Relaxed structures from a DFT study of interstitial Ni in ScAl7N8 (Cm)

They can include metastable forms and reference structures, such as a clean host or a free molecule. Learned potentials proposed many of the starting structures, and made any amorphous part.

A periodic cell (Al28N32NiSc4, charge -2), relaxed in r2SCAN with forces of up to 0.13 eV/Å left:
65
Lattice="-5.0116 6.3218 5.4805 5.0116 6.3218 -5.4805 -5.0257 6.3218 -5.484" pbc="T T T"
Al 0.091 10.896 -8.452
N -0.622 9.473 -7.401
Al -2.506 9.471 -7.296
Al -2.368 12.571 -7.325
N -0.458 12.582 -7.332
Al -0.099 6.367 -5.483
N 1.794 6.415 -5.532
Sc 0.065 9.452 -5.49
N -2.79 12.541 -5.499
Al -4.968 9.447 -5.444
N -3.023 9.436 -5.438
N 2.13 9.458 -5.45
Sc -4.883 12.805 -5.449
Sc -4.914 18.723 -5.396
Ni -4.048 15.491 -4.8
Al 2.59 7.846 -4.565
N -5.555 7.904 -4.561
N -5.548 11.019 -4.565
Al -2.437 7.864 -4.536
Al -2.409 11.009 -4.55
N -0.532 11.087 -4.477
Al -2.282 14.047 -4.529
N -5.747 14.397 -4.463
N -0.579 7.845 -4.449
Al -4.963 7.83 -2.795
N -3.082 7.84 -2.754
Al -4.954 11.068 -2.807
N -3.074 11.071 -2.767
Al -4.956 14.276 -2.758
Al 0.039 7.913 -2.687
N 1.98 7.85 -2.731
Al 0.037 11.028 -2.704
N -3.01 14.194 -2.707
N -2.919 4.715 -2.623
N 1.814 4.721 -2.572
Al -0.044 4.755 -2.613
N -5.495 9.461 -2.083
N -0.601 6.372 -1.858
Al -7.386 9.425 -1.9
Al -2.601 9.452 -1.94
N -0.698 9.493 -1.878
N -5.534 12.638 -1.895
Al -2.389 3.119 -1.795
N -0.506 3.099 -1.791
Al -2.47 6.314 -1.788
Al -7.421 12.608 -1.835
Al -2.502 12.612 -1.794
N -0.604 12.569 -1.847
Al -4.946 6.232 0
N -3.026 6.28 0.037
N -7.328 9.359 -0.048
Sc -5.206 9.419 -0.02
N -2.953 9.475 -0.037
Al -0.967 9.726 0.047
N -7.769 12.623 -0.009
Al -2.401 4.714 0.932
Al -2.601 7.856 0.992
Al -7.501 11.006 0.96
N -5.407 11.17 1.042
Al -2.975 11.181 1.024
N -5.416 7.676 1.069
N -1.171 11.241 1.119
N -3.04 4.701 2.763
Al -4.95 7.814 2.844
N -3.067 7.856 2.822

A periodic cell (Al28N32NiSc4, charge +1, atomic moments summing to 0.9 μB), relaxed in r2SCAN with forces of up to 0.18 eV/Å left:
65
Lattice="-5.0116 6.3218 5.4805 5.0116 6.3218 -5.4805 -5.0257 6.3218 -5.484" pbc="T T T"
Al 0.084 11.063 -8.269
N -0.463 9.468 -7.511
Al 2.463 9.445 -7.42
Al -2.321 9.471 -7.44
N -0.497 12.639 -7.355
Al -2.4 12.603 -7.318
Ni -4.144 8.865 -5.842
N -2.441 9.44 -5.487
Sc -0.102 9.447 -5.499
N 2.118 9.495 -5.478
Sc -4.966 12.583 -5.467
N -2.876 12.589 -5.491
Al -4.959 15.78 -5.472
N -3.007 15.772 -5.469
Al -2.437 14.18 -4.563
N -0.408 7.725 -4.452
Al -2.275 7.787 -4.489
Al 2.435 7.801 -4.506
N -5.656 8.02 -4.54
Al -2.324 11.073 -4.534
N -0.42 11.18 -4.476
N -5.57 14.28 -4.537
N -5.569 17.283 -4.532
N -5.846 11.122 -4.385
N -3.037 4.731 -2.759
Al -4.953 7.927 -2.776
N -3.037 7.888 -2.759
N -3.058 11.02 -2.778
Al -4.946 14.184 -2.783
N -3.059 14.175 -2.765
Al 0.065 4.724 -2.721
N 1.987 4.715 -2.743
Al 0.082 7.844 -2.678
N 1.977 7.856 -2.687
Al -4.985 11.039 -2.742
Al 0.039 11.058 -2.679
N -5.613 9.468 -1.963
N -0.595 6.276 -1.904
Al -2.419 9.456 -1.85
Al -2.49 12.605 -1.862
N -0.618 12.623 -1.927
N -0.576 3.129 -1.786
Al -2.483 6.307 -1.842
N -0.509 9.448 -1.831
Al -7.495 9.467 -1.834
Al -7.405 12.636 -1.804
N -5.497 12.631 -1.809
Al -4.985 6.356 -0.016
N -3.077 6.38 -0.029
Sc -4.981 9.455 -0.019
N -2.913 9.47 -0.027
Sc -9.993 12.639 -0.014
N -7.893 12.622 0.014
Al -4.933 12.573 0.022
N -3.008 12.585 -0.015
Al -1.018 3.322 0.116
Al -2.426 7.91 0.901
Al -7.434 11.039 0.923
Al -2.423 11.018 0.912
Al -2.716 4.891 1.04
N -5.581 7.811 0.992
N -5.558 11.103 0.998
Al -4.959 7.849 2.744
N -3.017 7.873 2.734
N -3.1 4.757 2.856

A periodic cell (Al28N32NiSc4), relaxed in DD-RSH-CAM:
65
Lattice="-5.0116 6.3218 5.4805 5.0116 6.3218 -5.4805 -5.0257 6.3218 -5.484" pbc="T T T"
Al 0.016 11.002 -8.242
N -0.617 9.469 -7.379
Al -2.502 9.462 -7.289
Al -2.407 12.628 -7.3
N -0.503 12.614 -7.321
N 1.956 6.35 -5.474
Sc 0.028 9.456 -5.461
N 2.088 9.472 -5.481
N -2.845 12.578 -5.486
Sc -4.934 12.761 -5.457
Sc -5.005 18.895 -5.46
Al 0.043 6.34 -5.442
N -3.033 9.442 -5.447
Al -4.988 9.482 -5.449
Ni -4.074 15.279 -4.744
Al -2.435 11.03 -4.555
Al -2.453 7.845 -4.549
N -0.58 7.803 -4.482
Al 2.568 7.913 -4.539
N -5.594 7.959 -4.535
N -5.574 11.02 -4.545
N -0.558 11.115 -4.5
Al -2.226 14.057 -4.52
N -5.775 17.324 -4.465
N -5.776 14.316 -4.401
N -3.106 7.841 -2.768
Al -4.986 7.87 -2.779
Al -4.99 11.059 -2.783
N -3.111 11.084 -2.776
N -3.06 4.704 -2.736
N 1.929 4.739 -2.653
Al 0.046 4.768 -2.658
Al 0.019 7.893 -2.708
N 1.955 7.883 -2.716
Al 0.019 11.053 -2.738
Al -5.022 14.217 -2.685
N -3.048 14.204 -2.731
N -5.532 9.465 -2.016
Al -2.623 9.466 -1.988
N -0.73 9.491 -1.965
N -0.615 6.335 -1.879
N -0.624 12.602 -1.901
Al -2.422 3.136 -1.827
N -0.517 3.143 -1.816
Al -2.498 6.297 -1.831
Al -7.435 9.452 -1.835
Al -7.448 12.592 -1.795
N -5.541 12.616 -1.805
Al -2.508 12.619 -1.831
Al -0.913 9.514 -0.104
Al -4.937 6.246 0.004
N -3.028 6.269 0.01
N -7.402 9.455 0.049
Sc -5.15 9.471 -0.005
N -2.891 9.476 -0.037
N -7.936 12.582 0.022
Al -2.425 4.708 0.94
N -5.383 7.722 1.029
Al -2.614 7.827 1.014
Al -7.329 11.081 0.979
Al -2.624 11.127 1.009
N -5.441 11.193 1.046
N -3.06 4.709 2.771
Al -4.953 7.846 2.82
N -3.076 7.852 2.843
